DFT results

| Crystal | Symmetry | System | Method | Remark | Result |
|---|---|---|---|---|---|
| AlRe | P4/mmm | on the lattice of MnAl | PBEsol | - | second-order elastic constant C44 202.8 GPa |
| double perovskite WMgSr2O6 | I4/m | +2% biaxial strain in the (001) plane | PBEsol | - | elastic strain energy 6.810 meV/atom; average in-plane stress (tensile positive) 4.551 GPa |
| CdSnS2 | - | isolated sheet | PBE | doubtful | EA 3.9 eV |
| Al2CuInO4 | P-6m2 | - | PBE | - | mean atomic volume 11 Å³/atom |